Task: estimate the r2SCAN+rVV10 result for CdS₂O₃·2H₂O in P2₁/c.
Answer: ratio of bulk modulus to shear modulus 2.50, longitudinal wave speed c_L 4.06 km/s, transverse wave speed c_T 2.08 km/s, average speed of sound 2.32 km/s, Debye temperature 308 K and minimum lattice thermal conductivity κ_min 0.91 W/(m K)

Task: estimate the r2SCAN result for ThP₂ in Pnma (remark: metallic, and in good metals electrons carry most of the heat).
Answer: ratio of bulk modulus to shear modulus 1.76, longitudinal wave speed c_L 4.96 km/s, transverse wave speed c_T 2.82 km/s, average speed of sound 3.13 km/s, Debye temperature 333 K and minimum lattice thermal conductivity κ_min 0.75 W/(m K)

Task: estimate the r2SCAN result for MgRhAu₂ in P4/mmm (remark: metallic, and in good metals electrons carry most of the heat).
Answer: ratio of bulk modulus to shear modulus 2.75, longitudinal wave speed c_L 4.06 km/s, transverse wave speed c_T 2.01 km/s, average speed of sound 2.26 km/s, Debye temperature 266 K and minimum lattice thermal conductivity κ_min 0.71 W/(m K)

Task: estimate the r2SCAN result for Hf₄Ir₃Cu in I4/mmm (remark: metallic, and in good metals electrons carry most of the heat).
Answer: ratio of bulk modulus to shear modulus 3.64, longitudinal wave speed c_L 3.81 km/s, transverse wave speed c_T 1.71 km/s, average speed of sound 1.93 km/s, Debye temperature 222 K and minimum lattice thermal conductivity κ_min 0.60 W/(m K)

Task: estimate the r2SCAN result for SrScGe in P4/nmm (remark: metallic, and in good metals electrons carry most of the heat).
Answer: ratio of bulk modulus to shear modulus 1.38, longitudinal wave speed c_L 4.64 km/s, transverse wave speed c_T 2.82 km/s, average speed of sound 3.11 km/s, Debye temperature 307 K and minimum lattice thermal conductivity κ_min 0.63 W/(m K)

Q: What does r2SCAN give for CaNiAl3 in Pnma (remark: metallic, and in good metals electrons carry most of the heat)?
A: The ratio of bulk modulus to shear modulus is 1.54, the longitudinal wave speed c_L is 6.70 km/s, the transverse wave speed c_T is 3.96 km/s, the average speed of sound is 4.38 km/s, the Debye temperature is 500 K and the minimum lattice thermal conductivity κ_min is 1.2 W/(m K).

Q: What does r2SCAN+rVV10 give for RbNa₂Ag₃Sb₂ in R3̄m?
A: The ratio of bulk modulus to shear modulus is 1.62, the longitudinal wave speed c_L is 3.10 km/s, the transverse wave speed c_T is 1.80 km/s, the average speed of sound is 2.00 km/s, the Debye temperature is 198 K and the minimum lattice thermal conductivity κ_min is 0.41 W/(m K).

Task: estimate the r2SCAN+U result for Ni5O8 in R-3m.
Answer: ratio of bulk modulus to shear modulus 1.76, longitudinal wave speed c_L 6.63 km/s, transverse wave speed c_T 3.78 km/s, average speed of sound 4.20 km/s, Debye temperature 575 K and minimum lattice thermal conductivity κ_min 1.7 W/(m K)